Relaxed structures from a DFT study of a Ge vacancy near the interface of SiO2 on relaxed Si0.25Ge0.75(001)

They can include metastable forms and reference structures, such as a clean host or a free molecule. Learned potentials proposed many of the starting structures, and made any amorphous part.

A periodic cell (Ge69H4O72Si66, charge -2), relaxed in r2SCAN:
211
Lattice="11.2212 0 0 0 11.2212 0 0.0683 0.5976 30.4881" pbc="T T T"
O 10.564 5.564 0.096
O 11.138 0.31 0.359
O 3.562 11.112 0.449
Ge 6.658 1.179 0.52
Ge 1.678 7.442 0.513
O 5.379 9.292 0.464
Si 4.814 4.826 0.741
Si 0.97 1.478 0.837
Si 6.699 6.386 0.756
Si 9.645 4.49 0.913
Si 10.081 10.369 0.851
Si 5.887 8.378 1.744
Si 2.762 0.366 1.847
Ge 2.924 5.83 1.884
Ge 8.331 0.182 2.038
Ge 5.668 2.94 1.97
Ge 0.096 8.647 2.007
Ge 11.06 3.038 2.129
Ge 8.325 5.749 2.351
Ge 1.48 4.429 3.334
Ge 4.307 7.276 3.318
Ge 4.163 1.602 3.362
Ge 7.047 9.821 3.356
Ge 1.583 10.036 3.355
Ge 9.698 1.577 3.516
Ge 9.869 7.257 3.478
Ge 7.033 4.199 3.635
Ge 5.591 0.104 4.729
Ge 0.05 0.189 4.799
Si 2.8 3.014 4.783
Ge 0.043 5.738 4.835
Ge 5.57 5.745 4.839
Si 2.9 8.622 4.787
Si 8.492 8.623 4.871
Si 8.477 2.923 5.029
Ge 7.027 1.474 6.236
Ge 1.169 1.903 6.204
Si 4.141 4.383 6.207
Ge 7.108 7.134 6.177
Ge 1.491 7.19 6.174
Si 4.185 10.023 6.173
Si 9.845 10.026 6.212
Si 10.08 4.136 6.271
Ge 2.715 0.298 7.546
Ge 5.585 2.968 7.553
Ge 8.584 5.646 7.596
Ge 0.026 8.603 7.563
Ge 5.621 8.604 7.582
Ge 8.553 0.225 7.691
Ge 2.721 5.673 7.672
Ge 10.095 1.909 8.768
Ge 1.135 4.045 8.769
Ge 4.166 1.621 9.023
Ge 7.067 4.315 9.001
Ge 4.177 7.179 8.952
Ge 9.857 7.176 9.021
Ge 1.417 10.023 9.007
Ge 7.073 9.987 8.976
Ge 11.171 0.254 10.346
Si 8.516 2.921 10.346
Si 2.77 3.072 10.348
Ge 0.046 5.662 10.343
Ge 5.598 5.765 10.359
Si 2.84 8.602 10.378
Si 8.429 8.595 10.38
Ge 5.625 11.389 10.388
Si 9.799 4.345 11.748
Si 4.185 4.371 11.738
Ge 1.423 7.147 11.717
Si 4.223 9.978 11.743
Si 9.807 9.999 11.701
Ge 1.457 1.625 11.758
Ge 7.079 1.623 11.764
Ge 7.022 7.187 11.753
Ge 11.169 8.561 13.049
Ge 5.638 3.068 13.139
Ge 8.415 5.733 13.135
Ge 2.887 11.404 13.137
Ge 11.229 3.02 13.185
Ge 2.817 5.736 13.18
Ge 5.578 8.582 13.174
Ge 8.465 11.374 13.16
Ge 1.375 9.965 14.398
Ge 9.824 7.114 14.532
Ge 4.323 1.627 14.565
Ge 9.832 1.612 14.609
Ge 4.126 7.199 14.622
Ge 7.075 9.933 14.567
Ge 1.433 4.353 14.701
Ge 6.983 4.468 14.669
Si 8.499 8.542 15.928
Si 2.648 8.607 15.907
Ge 0.07 11.359 15.94
Si 2.863 2.89 16.041
Si 8.418 3.025 15.971
Ge 5.745 11.381 15.986
Ge 11.234 5.835 16.114
Ge 5.553 5.934 16.136
Ge 3.754 10.385 17.021
Si 2.024 0.874 17.119
Si 10.305 9.524 17.103
Si 7.209 1.56 17.329
Si 0.825 7.844 17.251
Si 4.253 4.311 17.375
Si 7.05 7.401 17.422
Ge 9.892 4.224 17.467
H 10.905 3.192 17.99
O 8.406 0.922 18.307
O 7.726 6.304 18.416
Si 5.544 2.683 18.523
O 3.305 5.08 18.535
O 6.483 8.566 18.468
H 3.947 10.031 18.496
O 9.891 9.952 18.656
O 1.851 0.819 18.792
O 1.019 7.714 18.913
O 4.364 1.625 18.984
Si 8.879 5.511 19.217
Si 9.007 11.095 19.375
Si 2.928 1.593 19.718
O 0.894 5.227 19.688
Si 2.383 4.627 19.783
O 9.94 6.614 19.795
O 2.273 3.046 19.897
O 6.208 3.188 19.924
Si 0.321 6.715 19.974
Si 6.657 9.171 19.956
O 7.715 10.385 20.065
O 9.97 0.626 20.473
O 8.156 4.837 20.522
O 5.218 9.707 20.518
Si 6.71 4.275 20.981
O 7.145 8.012 21.005
O 5.587 5.441 21.056
O 3.195 0.987 21.183
O 2.983 5.127 21.193
O 3.965 7.519 21.278
O 0.664 7.173 21.489
Si 4.225 5.985 21.715
Si 4.424 8.996 21.745
Si 10.564 11.475 21.94
O 3.134 9.831 22.226
O 10.057 9.961 22.172
O 0.953 11.456 22.194
O 6.849 3.51 22.39
Si 2.564 11.349 22.38
Si 6.94 7.988 22.611
O 5.538 8.771 22.934
O 9.92 1.252 23.033
Si 0.507 6.915 23.069
O 6.915 6.473 23.162
O 4.236 5.848 23.33
O 11.021 5.499 23.393
O 8.149 8.681 23.383
Si 9.667 9.154 23.502
O 10.76 8.013 23.735
O 3.098 0.66 23.816
O 1.934 7 23.809
Si 6.574 3.061 23.908
O 5.194 2.243 24.061
O 7.721 2.01 24.345
Si 9.333 1.965 24.356
O 9.85 3.472 24.369
Si 3.214 6.311 24.5
Si 10.144 5.01 24.662
Si 7.18 5.931 24.669
O 6.58 4.425 24.805
O 9.662 10.091 24.782
Si 4.088 1.391 24.877
O 8.781 5.859 24.858
O 2.804 5.014 25.355
O 3.925 7.398 25.456
O 9.81 1.232 25.72
O 3.2 2.447 25.706
O 6.521 7 25.704
O 4.775 11.591 25.947
O 10.99 5.157 26.021
Si 10.227 10.919 26.009
O 0.621 10.79 26.105
Si 3.229 3.885 26.423
Si 5.189 7.602 26.449
O 5.229 9.171 26.866
O 4.67 4.205 27.072
Si 4.517 10.597 27.224
O 2.908 10.445 27.35
O 9.589 10.303 27.361
Si 1.429 11.042 27.496
O 2.199 3.854 27.639
Si 10.746 5.095 27.616
O 1.331 1.397 27.79
O 5.011 6.721 27.792
O 9.24 5.597 27.951
O 10.954 3.569 28.163
Si 5.255 5.172 28.23
O 6.822 4.781 28.32
O 0.602 6.107 28.286
Si 1.188 2.874 28.41
Si 10.311 9.757 28.709
O 0.647 10.245 28.665
O 5.033 11.171 28.66
O 10.362 8.158 28.858
Si 8.085 5.447 29.078
Si 0.198 7.093 29.525
H 7.397 2.313 29.744
O 4.543 4.968 29.659
O 7.542 6.844 29.741
O 9.503 10.387 29.943
O 1.577 2.821 29.962
O 8.676 4.482 30.252
Si 5.095 11.341 30.312
H 2.724 9.064 30.426

A periodic cell (Ge69H4O72Si66, charge -1, net moment 1 μB), relaxed in r2SCAN:
211
Lattice="11.2212 0 0 0 11.2212 0 0.0683 0.5976 30.4881" pbc="T T T"
O 10.549 5.58 0.132
O 11.087 0.378 0.337
Ge 1.626 7.502 0.544
O 5.336 9.297 0.461
Ge 6.553 1.219 0.603
O 3.523 11.117 0.557
Si 4.756 4.841 0.741
Si 6.651 6.391 0.747
Si 0.935 1.52 0.841
Si 10.037 10.439 0.841
Si 9.616 4.5 0.92
Si 5.849 8.39 1.736
Si 2.683 0.406 1.915
Ge 2.868 5.854 1.882
Ge 0.064 8.757 2.032
Ge 8.303 0.242 2.057
Ge 5.512 2.963 2.054
Ge 11.024 3.056 2.156
Ge 8.279 5.756 2.336
Ge 4.263 7.293 3.298
Ge 7.001 9.864 3.332
Ge 1.439 4.442 3.362
Ge 9.807 7.329 3.401
Ge 3.978 1.666 3.522
Ge 1.498 10.141 3.477
Ge 9.717 1.576 3.578
Ge 6.961 4.216 3.606
Ge 5.534 0.124 4.718
Ge 11.216 5.851 4.733
Ge 5.543 5.774 4.805
Si 8.444 8.646 4.828
Si 2.887 8.651 4.766
Si 8.41 2.958 4.965
Si 2.584 3.081 5.027
Ge 0.083 0.364 5.071
Si 9.947 4.322 6.109
Ge 7.098 7.139 6.126
Ge 1.465 7.225 6.128
Ge 6.999 1.494 6.195
Si 4.159 4.398 6.183
Si 4.229 9.964 6.174
Si 9.838 9.994 6.151
Ge 0.439 2.747 6.983
Ge 2.799 0.157 7.521
Ge 5.578 2.962 7.538
Ge 8.535 5.696 7.55
Ge 0.016 8.602 7.542
Ge 5.672 8.573 7.546
Ge 2.835 5.796 7.581
Ge 8.481 11.347 7.58
Ge 10.041 1.607 8.769
Ge 1.452 4.22 8.829
Ge 7.092 4.297 8.948
Ge 4.209 1.541 8.977
Ge 4.258 7.191 8.976
Ge 9.863 7.16 8.975
Ge 1.48 9.938 8.988
Ge 7.085 9.942 8.988
Si 8.586 2.926 10.261
Si 2.864 2.975 10.346
Ge 0.033 5.641 10.298
Ge 5.653 5.722 10.35
Ge 0.042 11.368 10.347
Si 2.887 8.556 10.387
Si 8.465 8.557 10.369
Ge 5.662 11.35 10.382
Ge 7.167 1.572 11.706
Si 4.246 4.33 11.725
Si 9.857 4.289 11.723
Ge 1.483 7.075 11.691
Ge 7.06 7.157 11.745
Si 4.263 9.945 11.743
Si 9.848 9.938 11.695
Ge 1.49 1.583 11.75
Ge 11.218 8.493 13.026
Ge 5.716 3.018 13.097
Ge 8.463 5.692 13.103
Ge 8.524 11.333 13.145
Ge 2.928 11.369 13.126
Ge 0.052 2.977 13.179
Ge 2.863 5.673 13.171
Ge 5.617 8.548 13.168
Ge 1.42 9.914 14.378
Ge 4.386 1.585 14.537
Ge 9.868 7.065 14.519
Ge 9.874 1.572 14.602
Ge 7.032 4.43 14.642
Ge 4.164 7.156 14.604
Ge 7.121 9.9 14.553
Ge 1.476 4.31 14.697
Si 8.542 8.503 15.91
Si 2.69 8.564 15.894
Ge 0.117 11.313 15.918
Si 2.923 2.847 16.013
Si 8.457 2.992 15.957
Ge 5.792 11.347 15.974
Ge 0.053 5.796 16.11
Ge 5.597 5.894 16.109
Ge 3.803 10.342 16.999
Si 2.076 0.832 17.095
Si 10.341 9.494 17.095
Si 0.861 7.814 17.244
Si 7.242 1.538 17.324
Si 4.292 4.28 17.358
Si 7.086 7.367 17.407
Ge 9.924 4.189 17.462
H 10.94 3.149 17.961
O 8.444 0.895 18.283
O 7.754 6.255 18.385
O 6.52 8.529 18.448
Si 5.575 2.657 18.528
O 3.328 5.072 18.483
H 3.997 9.99 18.471
O 9.926 9.933 18.638
O 1.895 0.787 18.762
O 1.047 7.691 18.901
O 4.401 1.587 18.969
Si 8.902 5.479 19.212
Si 9.037 11.072 19.366
Si 2.958 1.574 19.698
Si 2.414 4.616 19.743
O 0.921 5.208 19.653
O 2.309 3.033 19.826
O 9.965 6.589 19.763
O 6.228 3.176 19.922
Si 6.68 9.143 19.94
Si 0.344 6.691 19.963
O 7.739 10.358 20.034
O 9.989 0.615 20.461
O 8.174 4.816 20.516
O 5.236 9.682 20.482
Si 6.72 4.27 20.984
O 5.606 5.444 21.034
O 7.164 7.993 20.997
O 3.205 0.999 21.175
O 3.015 5.11 21.151
O 3.974 7.513 21.27
O 0.671 7.144 21.478
Si 4.241 5.978 21.701
Si 4.438 8.993 21.724
Si 10.576 11.483 21.941
O 3.15 9.837 22.194
O 10.061 9.974 22.174
O 0.967 11.461 22.185
O 6.832 3.519 22.398
Si 2.578 11.352 22.373
Si 6.951 7.984 22.606
O 5.554 8.783 22.91
O 9.933 1.271 23.026
Si 0.517 6.912 23.066
O 6.904 6.477 23.173
O 4.236 5.828 23.313
O 11.024 5.504 23.406
O 8.166 8.671 23.37
Si 9.678 9.157 23.5
O 10.781 8.024 23.72
O 3.115 0.652 23.81
O 1.95 7 23.791
Si 6.57 3.07 23.922
O 5.196 2.246 24.091
O 7.727 2.023 24.333
Si 9.338 1.977 24.353
O 9.862 3.481 24.389
Si 3.226 6.31 24.489
Si 10.146 5.022 24.678
Si 7.179 5.943 24.684
O 6.581 4.435 24.818
O 9.662 10.086 24.785
Si 4.079 1.391 24.891
O 8.781 5.87 24.862
O 2.81 5.022 25.354
O 3.941 7.405 25.433
O 9.796 1.233 25.716
O 3.169 2.447 25.698
O 6.524 7.015 25.723
O 10.986 5.184 26.04
Si 10.208 10.922 26.015
O 4.746 11.595 25.979
O 0.6 10.803 26.127
Si 3.214 3.884 26.42
Si 5.181 7.609 26.458
O 5.197 9.174 26.904
O 4.656 4.183 27.08
Si 4.481 10.603 27.257
O 9.558 10.309 27.363
O 2.872 10.445 27.377
Si 1.399 11.055 27.522
O 2.179 3.868 27.635
Si 10.735 5.124 27.633
O 1.312 1.41 27.825
O 4.983 6.708 27.787
O 9.224 5.621 27.962
O 10.943 3.599 28.186
Si 5.235 5.162 28.228
O 6.804 4.78 28.32
O 0.577 6.146 28.316
Si 1.174 2.897 28.424
Si 10.268 9.779 28.722
O 0.606 10.26 28.687
O 4.965 11.198 28.702
O 10.307 8.182 28.899
Si 8.061 5.455 29.076
Si 0.157 7.125 29.553
O 4.525 4.959 29.663
O 7.5 6.846 29.742
H 7.221 2.453 29.84
O 9.458 10.428 29.949
O 1.571 2.86 29.979
O 8.658 4.493 30.253
Si 5.032 11.359 30.354
H 2.704 9.092 30.456

A periodic cell (Ge69H4O72Si66, charge +1, net moment 1 μB), relaxed in r2SCAN:
211
Lattice="11.2212 0 0 0 11.2212 0 0.0683 0.5976 30.4881" pbc="T T T"
O 10.622 5.579 0.146
O 11.158 0.35 0.358
Ge 6.703 1.192 0.53
Ge 1.681 7.493 0.51
O 5.391 9.313 0.46
O 3.607 11.149 0.472
Si 4.804 4.841 0.699
Si 6.697 6.398 0.719
Si 0.991 1.519 0.812
Si 10.097 10.417 0.836
Si 9.656 4.51 0.896
Si 5.902 8.391 1.714
Si 2.782 0.417 1.832
Ge 5.673 2.965 1.932
Ge 2.918 5.848 1.853
Ge 0.105 8.718 2.014
Ge 8.384 0.217 2.077
Ge 11.065 3.049 2.125
Ge 8.326 5.772 2.32
Ge 1.472 4.43 3.318
Ge 4.312 7.276 3.271
Ge 7.069 9.839 3.325
Ge 4.176 1.635 3.356
Ge 9.873 7.294 3.419
Ge 1.607 10.106 3.385
Ge 9.785 1.615 3.591
Ge 7.025 4.211 3.574
Ge 5.601 0.102 4.684
Si 2.922 8.615 4.736
Si 2.861 3.074 4.752
Ge 0.043 5.798 4.762
Ge 5.587 5.768 4.779
Si 8.497 8.634 4.826
Ge 0.14 0.243 4.971
Si 8.431 2.952 4.983
Ge 1.477 7.225 6.121
Ge 7.084 7.176 6.122
Si 4.221 9.985 6.117
Ge 7.007 1.488 6.19
Si 4.195 4.383 6.162
Si 9.892 4.358 6.155
Si 9.873 9.992 6.187
Ge 0.086 2.846 7.435
Ge 5.583 2.955 7.534
Ge 2.822 5.764 7.549
Ge 2.77 11.359 7.498
Ge 8.472 5.741 7.585
Ge 0.017 8.573 7.56
Ge 5.622 8.589 7.555
Ge 8.453 11.327 7.584
Ge 4.156 1.574 8.949
Ge 1.443 4.283 8.92
Ge 9.867 1.552 8.952
Ge 7.048 4.315 8.967
Ge 4.216 7.179 8.966
Ge 9.83 7.174 8.998
Ge 7.045 9.938 8.992
Ge 1.433 9.956 8.988
Si 2.835 2.976 10.383
Si 8.477 2.958 10.356
Ge 5.612 5.738 10.371
Ge 11.206 5.684 10.359
Si 2.861 8.565 10.384
Si 8.428 8.567 10.391
Ge 5.609 11.35 10.374
Ge 11.236 11.355 10.414
Si 4.211 4.348 11.749
Ge 1.449 7.113 11.723
Si 4.226 9.948 11.747
Si 9.799 9.939 11.734
Ge 1.459 1.592 11.786
Ge 7.073 1.582 11.753
Si 9.82 4.302 11.763
Ge 7.026 7.165 11.762
Ge 5.656 3.037 13.144
Ge 8.423 5.707 13.134
Ge 11.173 8.506 13.067
Ge 2.901 11.372 13.147
Ge 11.24 2.988 13.209
Ge 2.825 5.692 13.191
Ge 5.584 8.558 13.184
Ge 8.469 11.345 13.167
Ge 1.391 9.927 14.398
Ge 9.833 7.067 14.548
Ge 4.344 1.587 14.571
Ge 9.832 1.584 14.621
Ge 4.134 7.166 14.622
Ge 7.08 9.908 14.575
Ge 1.442 4.325 14.72
Ge 6.997 4.442 14.67
Si 8.509 8.514 15.922
Si 2.66 8.575 15.906
Ge 0.079 11.322 15.93
Si 2.887 2.859 16.032
Si 8.427 3.006 15.977
Ge 5.76 11.355 16
Ge 11.239 5.8 16.132
Ge 5.565 5.904 16.131
Ge 3.77 10.349 17.018
Si 2.042 0.842 17.108
Si 10.309 9.499 17.107
Si 7.222 1.545 17.343
Si 0.833 7.821 17.253
Si 4.266 4.285 17.378
Si 7.059 7.378 17.424
Ge 9.904 4.189 17.484
H 10.925 3.14 17.949
O 8.439 0.9 18.27
O 7.744 6.254 18.369
Si 5.55 2.657 18.548
O 3.301 5.082 18.485
O 6.497 8.538 18.454
H 3.967 9.989 18.487
O 9.898 9.935 18.643
O 1.862 0.793 18.765
O 1.03 7.698 18.898
O 4.367 1.588 18.954
Si 8.884 5.492 19.223
Si 9.017 11.083 19.376
O 0.899 5.215 19.646
Si 2.93 1.577 19.705
O 2.286 3.038 19.815
Si 2.391 4.622 19.751
O 9.949 6.604 19.756
O 6.208 3.171 19.934
Si 0.33 6.699 19.968
Si 6.658 9.158 19.95
O 7.706 10.382 20.024
O 9.974 0.619 20.462
O 8.156 4.819 20.51
O 5.211 9.688 20.483
Si 6.706 4.271 20.993
O 5.592 5.444 21.029
O 7.16 8.011 20.997
O 3.189 0.997 21.172
O 2.999 5.11 21.153
O 3.955 7.513 21.252
O 0.671 7.151 21.473
Si 4.228 5.983 21.695
Si 4.415 8.99 21.725
Si 10.562 11.479 21.944
O 3.128 9.834 22.194
O 10.051 9.966 22.167
O 0.952 11.464 22.182
O 6.842 3.519 22.4
Si 2.56 11.35 22.372
Si 6.941 7.994 22.608
O 5.532 8.771 22.907
O 9.911 1.26 23.027
Si 0.514 6.908 23.061
O 6.919 6.479 23.156
O 4.234 5.841 23.305
O 11.041 5.486 23.386
O 8.14 8.701 23.383
Si 9.666 9.152 23.496
O 10.748 7.996 23.706
O 3.104 0.656 23.804
O 1.943 7.013 23.792
Si 6.573 3.072 23.924
O 5.192 2.256 24.075
O 7.725 2.028 24.354
Si 9.336 1.971 24.359
O 9.876 3.469 24.392
Si 3.223 6.321 24.48
Si 10.158 5.013 24.656
Si 7.193 5.941 24.666
O 6.581 4.441 24.813
O 8.794 5.86 24.848
O 9.696 10.071 24.788
Si 4.08 1.396 24.87
O 2.814 5.027 25.343
O 3.945 7.406 25.43
O 9.809 1.226 25.718
O 3.176 2.445 25.696
O 6.541 7.016 25.705
O 11.007 5.188 26.017
Si 10.234 10.919 26.01
O 4.756 11.596 25.95
O 0.628 10.804 26.138
Si 3.229 3.888 26.398
Si 5.199 7.612 26.432
O 5.22 9.175 26.881
O 4.674 4.188 27.059
Si 4.516 10.606 27.223
O 9.585 10.308 27.366
O 2.911 10.464 27.413
Si 1.428 11.057 27.527
O 2.203 3.878 27.624
Si 10.761 5.13 27.603
O 1.325 1.409 27.846
O 5.014 6.719 27.775
O 9.255 5.636 27.949
O 10.962 3.613 28.18
Si 5.255 5.171 28.194
O 6.823 4.782 28.326
O 0.602 6.155 28.296
Si 1.194 2.909 28.402
Si 10.296 9.783 28.716
O 0.636 10.252 28.696
O 5.06 11.196 28.66
O 10.326 8.187 28.928
Si 8.089 5.464 29.049
Si 0.187 7.124 29.531
O 4.541 4.972 29.638
O 7.547 6.86 29.729
H 7.46 2.361 29.786
O 1.589 2.888 29.967
O 9.492 10.434 29.956
O 8.692 4.513 30.242
Si 5.122 11.36 30.292
H 2.759 9.106 30.468

A periodic cell (Ge69H4O72Si66, charge +2), relaxed in r2SCAN:
211
Lattice="11.2212 0 0 0 11.2212 0 0.0683 0.5976 30.4881" pbc="T T T"
H 2.675 8.526 0.003
O 10.598 5.605 0.166
O 11.144 0.348 0.357
Ge 6.667 1.187 0.538
Ge 1.659 7.501 0.499
O 5.377 9.317 0.472
O 3.585 11.139 0.451
Si 4.78 4.836 0.688
Si 6.678 6.392 0.713
Si 0.976 1.522 0.79
Si 10.076 10.42 0.822
Si 9.639 4.518 0.894
Si 5.892 8.386 1.714
Si 2.76 0.399 1.805
Ge 2.911 5.869 1.84
Ge 5.657 2.983 1.945
Ge 0.073 8.714 2.006
Ge 8.361 0.216 2.062
Ge 11.047 3.046 2.106
Ge 8.302 5.772 2.326
Ge 1.437 4.444 3.293
Ge 4.309 7.27 3.274
Ge 7.072 9.829 3.323
Ge 4.168 1.571 3.353
Ge 9.864 7.287 3.424
Ge 1.618 10.079 3.359
Ge 9.766 1.616 3.568
Ge 7.025 4.197 3.588
Si 2.944 3.147 4.636
Si 2.924 8.61 4.739
Ge 5.615 11.304 4.702
Ge 0.034 5.799 4.775
Ge 5.588 5.761 4.772
Si 8.5 8.632 4.832
Ge 0.123 0.216 4.88
Si 8.437 2.944 4.991
Ge 1.481 7.222 6.121
Ge 7.083 7.173 6.14
Si 4.218 9.979 6.131
Ge 7.015 1.48 6.198
Si 9.897 4.348 6.172
Si 4.195 4.368 6.196
Si 9.89 9.999 6.194
Ge 0.102 2.853 7.451
Ge 2.8 11.357 7.529
Ge 5.596 2.94 7.552
Ge 8.477 5.737 7.592
Ge 2.817 5.767 7.564
Ge 0.03 8.575 7.564
Ge 5.624 8.588 7.566
Ge 8.467 11.327 7.594
Ge 1.446 4.285 8.942
Ge 4.169 1.574 8.976
Ge 9.879 1.553 8.962
Ge 7.053 4.318 8.978
Ge 4.224 7.178 8.977
Ge 9.833 7.177 9.002
Ge 7.052 9.936 8.999
Ge 1.436 9.959 9
Si 2.84 2.975 10.399
Si 8.484 2.96 10.363
Ge 5.617 5.737 10.383
Ge 11.208 5.691 10.371
Si 2.87 8.565 10.393
Si 8.434 8.567 10.399
Ge 5.624 11.346 10.39
Ge 0.023 11.358 10.427
Ge 1.453 7.118 11.733
Si 9.803 9.94 11.742
Ge 1.464 1.592 11.8
Ge 7.082 1.584 11.764
Si 4.215 4.349 11.762
Si 9.824 4.304 11.771
Ge 7.032 7.166 11.771
Si 4.233 9.947 11.755
Ge 8.427 5.706 13.143
Ge 11.176 8.507 13.076
Ge 5.663 3.038 13.153
Ge 11.243 2.99 13.218
Ge 2.828 5.693 13.2
Ge 5.589 8.556 13.194
Ge 8.476 11.345 13.177
Ge 2.908 11.371 13.155
Ge 1.397 9.928 14.404
Ge 4.35 1.585 14.577
Ge 9.835 1.587 14.63
Ge 9.838 7.065 14.555
Ge 4.139 7.165 14.63
Ge 7.085 9.907 14.581
Ge 1.444 4.326 14.729
Ge 7.001 4.444 14.68
Si 8.513 8.512 15.926
Si 2.664 8.575 15.911
Ge 0.083 11.321 15.932
Si 2.893 2.859 16.034
Si 8.432 3.01 15.985
Ge 5.764 11.354 16.005
Ge 11.241 5.798 16.142
Ge 5.568 5.903 16.137
Ge 3.776 10.347 17.023
Si 2.047 0.841 17.109
Si 10.311 9.499 17.11
Si 7.223 1.546 17.347
Si 0.837 7.822 17.257
Si 4.267 4.285 17.385
Si 7.063 7.377 17.429
Ge 9.908 4.188 17.497
H 10.933 3.136 17.946
O 8.442 0.898 18.264
O 7.744 6.246 18.365
O 3.296 5.086 18.478
O 6.502 8.539 18.451
H 3.978 9.986 18.489
Si 5.55 2.655 18.556
O 9.899 9.938 18.642
O 1.864 0.79 18.761
O 1.032 7.703 18.898
O 4.365 1.589 18.957
Si 8.884 5.496 19.233
Si 9.018 11.084 19.377
O 0.895 5.221 19.641
Si 2.926 1.579 19.707
Si 2.386 4.624 19.748
O 9.949 6.613 19.75
O 2.279 3.04 19.798
O 6.223 3.169 19.932
Si 0.329 6.705 19.971
Si 6.658 9.157 19.952
O 7.705 10.383 20.019
O 9.974 0.624 20.457
O 8.158 4.823 20.518
O 5.21 9.686 20.477
Si 6.708 4.271 20.997
O 5.59 5.439 21.022
O 7.16 8.009 20.995
O 2.998 5.105 21.148
O 3.179 1.003 21.174
O 3.955 7.51 21.243
O 0.668 7.159 21.473
Si 4.226 5.981 21.69
Si 4.413 8.986 21.718
Si 10.556 11.481 21.942
O 3.125 9.831 22.182
O 10.03 9.973 22.162
O 0.946 11.454 22.179
O 6.838 3.516 22.403
Si 2.554 11.343 22.368
Si 6.937 7.989 22.607
O 5.528 8.768 22.902
O 9.915 1.269 23.024
Si 0.508 6.918 23.062
O 6.908 6.473 23.156
O 4.232 5.841 23.3
O 11.025 5.501 23.382
O 8.138 8.686 23.385
Si 9.658 9.157 23.493
O 10.756 8.017 23.708
O 3.1 0.646 23.8
O 1.938 7.008 23.792
Si 6.569 3.066 23.926
O 5.188 2.25 24.078
O 7.724 2.023 24.354
Si 9.335 1.976 24.355
O 9.865 3.478 24.39
Si 3.218 6.312 24.474
Si 10.147 5.021 24.652
Si 7.183 5.936 24.665
O 6.577 4.435 24.816
O 9.677 10.084 24.782
Si 4.075 1.385 24.864
O 8.784 5.866 24.855
O 2.813 5.011 25.329
O 3.933 7.393 25.437
O 9.818 1.236 25.716
O 3.168 2.426 25.7
O 6.53 7.004 25.712
O 4.751 11.582 25.945
O 10.998 5.195 26.016
Si 10.226 10.925 25.999
O 0.619 10.792 26.136
Si 3.22 3.875 26.386
Si 5.188 7.6 26.434
O 5.21 9.161 26.889
O 4.662 4.171 27.06
Si 4.507 10.593 27.213
O 9.572 10.318 27.359
O 2.904 10.458 27.42
Si 1.419 11.049 27.522
O 2.189 3.875 27.611
Si 10.749 5.124 27.597
O 1.313 1.4 27.845
O 5.002 6.708 27.782
O 9.244 5.633 27.956
O 10.948 3.607 28.175
Si 5.24 5.158 28.189
O 6.808 4.77 28.337
O 0.585 6.143 28.312
Si 1.182 2.904 28.384
Si 10.282 9.785 28.702
O 0.625 10.247 28.697
O 5.056 11.185 28.655
O 10.306 8.189 28.922
Si 8.075 5.458 29.046
Si 0.159 7.125 29.525
O 4.526 4.953 29.638
O 7.534 6.854 29.735
H 7.411 2.415 29.816
O 9.475 10.429 29.949
O 1.579 2.889 29.954
O 8.677 4.514 30.249
Si 5.103 11.351 30.277
